Calculated properties

Task: estimate the r²SCAN result for Ti₂BiNCl₂ (P2/m, monoclinic).
Answer: minimum principal-axis plasma energy ħω_p,min 0.35 eV, solar absorptance of a flat surface 44 %, plasmonic quality factor −ε1/ε2 at 633 nm 0.00, reflectance (633 nm) 49 % and daylight transmittance at a film thickness of 10 nm 47 %

Task: estimate the r²SCAN result for Cd₂Hg (I4/mmm, tetragonal) (wavelength: 886, thickness: 10).
Answer: minimum principal-axis plasma energy ħω_p,min 7.95 eV, ratio of the second-largest to the largest principal plasma energy 1, reflectance (886 nm) 77 %, plasmonic quality factor −ε1/ε2 at 886 nm 0.62, CIE 1976 lightness (L*) 91 and CIELAB red–green component 0.00

Task: estimate the r²SCAN result for ordered Ba₀.₅Ca₀.₅CuSi (P-3m1, trigonal).
Answer: minimum principal-axis plasma energy ħω_p,min 2.32 eV, solar absorptance of a flat surface 42 %, plasmonic quality factor −ε1/ε2 at 555 nm 0.49, reflectance (555 nm) 55 %, daylight transmittance at a film thickness of 10 nm 45 % and reflectance contrast between polarisations at 555 nm 26 points

Task: estimate the r²SCAN result for PdRuNb₆ (Pm-3, cubic) (wavelength: 633, thickness: 10).
Answer: minimum principal-axis plasma energy ħω_p,min 3.74 eV, reflectance (633 nm) 70 %, plasmonic quality factor −ε1/ε2 at 633 nm 0.32, CIE 1976 lightness (L*) 86, CIELAB red–green component 0.00 and CIE b* 2